First-principles data

Formula  Symmetry  Case  Theory  Remark  Result
Sr2CaMg3  P4/mmm  -  MACE-MPA-0 (machine-learned potential)  -  bulk modulus K 21 GPa
rock-salt NbC  Fm3̄m  Fe incorporated on the Nb sublattice (Fe_Nb), sublattice concentration 1/27  SevenNet-0 (machine-learned potential)  -  substitution energy 2.74 eV
Sc5GeTe4  I4/m  -  optPBE-vdW  -  D(E) averaged from about 0.2 eV below to about 0.2 eV above EF 0.654 states/eV per atom
FeIn2S4  I-42m  (101) surface, 14.8 Å film  DFT (LDA)  -  D(E) averaged from about 0.2 eV below to about 0.2 eV above EF 0.419 states/eV per atom; spin polarisation near the Fermi level -99.76 %; largest local spin magnetic moment μ_spin 3.008 Bohr magnetons
GdRbTe₄(100)  P4/nbm  6.8 Å thick layer  DFT-HSE06  -  valence band maximum below the vacuum level 5.28 eV
BiSnCu₂Au₂  I4mm  -  BEEF-vdW  doubtful: it includes the strain energy of another functional's geometry  formation enthalpy 0.01 eV per atom
CuScCaSe₃  P2₁/m  -  DFT-r2SCAN  -  formation enthalpy -1.65 eV per atom
In₃Mg₅Sr₂  P4̄m2  neutral antisite In on the Sr sublattice (In_Sr), cell size N_atoms = 30  DFT-HSE06  -  D(E) averaged from about 0.4 eV below to about 0.4 eV above EF 0.394 states/eV per atom
LaLu2TaO7  Cmcm  W substituting for Ta, 1 in 4  DFT-r2SCAN  -  substitution energy 3.57 eV
D019 Co₃Mo  -  vanadium incorporated on the Co sublattice, sublattice concentration 1/18  DFT-r2SCAN  -  substitution energy 0.03 eV
VTi₂Si₂Ge(010)  Cmmm  10.7 Å thick layer  DFT-HSE06  doubtful: it includes the strain energy of another functional's geometry  surface energy σ 1.13 J m-2
SnAl₂Sr₂BaO₉  P3̄m1  -  MS-B86bl  -  formation enthalpy -2.33 eV per atom
NiPS(010)  P2₁/c  10.9 Å thick layer  SOGGA  -  D(E) averaged from about 0.2 eV below to about 0.2 eV above EF 0.373 states/eV per atom
Ga₂Cs₂As₂O  C2/m  -  MACE-MPA-0 (machine-learned potential)  without LO-TO splitting  highest optical phonon frequency at Γ 572 1/cm
ZnRhZrMg  F4̄3m  -  r2SCAN-L  doubtful: it includes the strain energy of another functional's geometry  formation enthalpy -0.46 eV per atom
ordered MoSe₁.₅Te₀.₅  Pm  neutral antisite Se on the Te sublattice (Se_Te), 24-atom supercell, referenced to the pure elements  rVV10  -  formation enthalpy -0.30 eV
Ag₂SrTe₂  I4/mmm  -  PET-OMAD-S (machine-learned potential)  -  VRH shear modulus G 19.13 GPa; VRH Young's modulus 50.84 GPa; C11 80.54 GPa; C12 23.95 GPa; C13 36.79 GPa; C33 95.25 GPa
CaYIr  -  (110) film, about 7 Å thick, with La for the outermost Ca  DFT (LDA)  -  vacuum work function 3.41 eV
IrRh2Ni2Al5  P4/mmm  (110) surface, 4.2 Å film  SG4  -  computed electronic band gap 0.00 eV
Nb₅HfC₃N₃  P3m1  neutral antisite C on the N sublattice (C_N) (site 2 of 3), 48-atom supercell, referenced to the pure elements  DFT-r2SCAN  -  formation enthalpy 1.35 eV
Ca2Al2O5  Ima2  Pd substituting for Ca, 6.25% Pd  DFT-r2SCAN  doubtful  computed width of the largest electronic gap close to EF 2.056 eV
SnTi₆Sb₂(101̄0)  P6̄2m  6.2 Å thick layer  DFT-PBEsol  -  D(E) averaged from about 0.2 eV below to about 0.2 eV above EF 1.800 states/eV per atom
Sc3NiGa3Ge2  P-62m  -  DFT-PBEsol  -  volume per atom 16.4 Å^3/atom
In₂ZnZr₃  P4/mmm  -  DFT-PBEsol  -  D(E) averaged from about 0.2 eV below to about 0.2 eV above EF 0.721 states/eV per atom; VRH shear modulus G 51.18 GPa; VRH Young's modulus 132.4 GPa; C11 159.4 GPa; C12 73.88 GPa; C13 85.71 GPa
GaIn₄P₄As  I4̄m2  neutral antisite As on the In sublattice (As_In) (next to 4 P), 30-atom supercell, referenced to the pure elements  DFT (LDA)  doubtful: it includes the strain energy of another functional's geometry  formation enthalpy 1.94 eV
Fe₂La₂P₂N  C2/m  -  PET-OMat-S (machine-learned potential)  -  min. optical phonon freq. at Γ (imag. as negative) 89.81 1/cm
AlHf₂(100)  I4/mcm  16.9 Å thick layer  r2SCAN+rVV10+SOC  doubtful: it includes the strain energy of another functional's geometry  surface energy σ 2.40 J m-2
Sc4Ni2ZnGa  R-3m  (10-10) surface, 6.6 Å film  DFT-HSE06  -  computed electronic band gap 0.00 eV
PdPtTe₃S  P3m1  -  rev-vdW-DF2  doubtful: the average over energy may be far from the value at the Fermi level itself, and can even change the other way  D(E) averaged from about 0.2 eV below to about 0.2 eV above EF 0.506 states/eV per atom
MgZn6Ga2  Immm  (010) surface, 11.1 Å film  DFT-HSE06  -  vacuum work function 4.19 eV
cubic BN  -  Fe incorporated on the B sublattice (Fe_B), sublattice concentration 1/27  DFT-HSE06  -  substitution energy 7.01 eV
Ta4Al3  P6/mmm  Hf substituting for Ta (8-fold site), 1 in 16  r2SCAN+D3(BJ)+SOC  -  D(E) averaged from about 0.4 eV below to about 0.4 eV above EF 0.672 states/eV per atom